DFT results

amorphous In-Ga-Zn-O (In:Ga:Zn = 1:3:6), O atom (bonded to 1 In and 3 Zn; 2.59 Å from the defect) at an O vacancy holding one H (charge -1; as H on metal; the missing O was bonded to 1 Ga and 3 Zn; nearest metals Zn at 1.7 Å, Ga at 1.8 Å, Zn at 2.1 Å, Zn at 2.1 Å and Ga at 3.4 Å)
functional: HSE06 on r²SCAN geometries
remark: such values missed their lab check; a learned potential made the glass; it may ionize in a larger cell; metals trap two of the electrons, and in HSE06 such forms are almost never as stable as charge +1
¹⁷O NMR quadrupolar coupling parameter C_Q: 3.11 MHz

vacancy-compensated Sr-doped Pca2₁ Hf0.5Zr0.5O2, Sr on 6.25% of cation sites and vacancies on 3.12% of O sites, (111) film, 0% biaxial strain, Hf15Zr15Sr2O62 SQS cell, homogeneous polarization switching via Pbcm with O crossing the cation planes
functional: LDA
remark: not checked against measurements
transition-state energy for polarization switching, relative to the initial polar state: 134.2 meV per formula unit
energy of the switched state referenced to the as-built state, dopants staying on the same sites: 0.4 meV per formula unit
c-axis spontaneous polarization, half the polarization change on switching: 62.5 μC/cm²